Calculated properties

Calculations on Au3NbSe4 (P-43m, #215) with r2SCAN+rVV10 yield an enthalpy of formation of -0.32 eV/atom.
Calculations on Hf5Ir3 (P63/mcm) with r2SCAN yield an enthalpy of formation of -0.85 eV/atom.
With r2SCAN, we obtain for Sr2H3B5O11 (C2, #5) an enthalpy of formation of -2.51 eV/atom.
With r2SCAN, we obtain for RbPuO3Cl (P2_1/m, #11) an enthalpy of formation of -2.53 eV/atom.
Calculations on Ca5Ga6 (Cmmm) with r2SCAN yield an enthalpy of formation of -0.55 eV/atom.
Calculations on ordered CaMg0.5Zn4.5 (R-3m, #166) with r2SCAN yield an enthalpy of formation of -0.16 eV/atom.
With r2SCAN, we obtain for CaRhIO6 (P-31c) an enthalpy of formation of -1.29 eV/atom.
With r2SCAN, we obtain for erbium trihydride (Fm-3m, #225) an enthalpy of formation of -0.64 eV/atom. As measured, ErH3 (P-3c1) has a formation enthalpy of -58 kcal/mol (298 K).